Calculated properties

Zn4GeSi3N8 (No. 81) (under biaxial strain of +1.6% in the (110) plane) was studied in LDA, where its energy relative to the unstrained cell equals 7.054 meV/atom and its mean in-plane stress, positive in tension equals 6.946 GPa. Within GGA-PBEsol, ScGa2AlN4 (No. 111) is found to have a volume of 11.8 Å³ per atom. Within MACE-MPA-0 (machine-learned potential), HfTi2NbN4 (Pmm2) (at 1.5 GPa) is found to have a volume of 10.4 Å³ per atom. IrNiSi2 (Pm) was studied in MACE-MPA-0 (machine-learned potential), where its bulk modulus equals 178 GPa.